First-principles data

Ru(0001) (clean surface), reaction HfCp(NMe2)3 → C11H22HfN3* + H* (by C-H scission; HfCp(NMe2)3 = (cyclopentadienyl)tris(dimethylamido)hafnium) at a full inhibitor layer of iodoethane (bound by EtI → C2H4* + I* + ½ H2; 2.5 per nm²), less one molecule per cell,, cell footprint 1.57 nm²; optB88-vdW//r2SCAN+rVV10 (remark: not checked against measurements); transition-state energy (relative to the separated reactants): -0.90 eV; activation barrier (from the adsorbed state): 0.89 eV; shift of the transition-state energy by the inhibitor (inhibited less uninhibited surface, each at its best site): 1.28 eV; reaction energy (from the separated reactants to the adsorbed products): -1.49 eV